DFT results

CaHfO3 in its perovskite form, film orientation: (001), biaxial strain: -1%, SG: P21/m, axes: pseudocubic, a ≤ b
functional: PBEsol on r²SCAN+rVV10 geometries
remark: not checked against measurements
mean Ca Born charge Z* parallel to a: 2.44 e
average Ca Born charge Z* parallel to b: 2.35 e
average Born effective charge of Ca along the c axis: 2.46 e
mean Hf Born charge Z* parallel to a: 5.65 e
average Hf Born charge Z* parallel to b: 5.56 e
average Born effective charge of Hf along the c axis: 5.60 e

Ruddlesden-Popper Ca3Hf2O7, stress-free, space group Cmc21, the ideal Ruddlesden-Popper cell's axes a ≤ b
functional: PBEsol on r²SCAN+rVV10 geometries
remark: not checked against measurements
mean Ca Born charge Z* parallel to a: 2.37 e
average Ca Born charge Z* parallel to b: 2.37 e
average Born effective charge of Ca along the c axis: 2.47 e
mean Hf Born charge Z* parallel to a: 5.55 e
average Hf Born charge Z* parallel to b: 5.55 e
average Born effective charge of Hf along the c axis: 5.11 e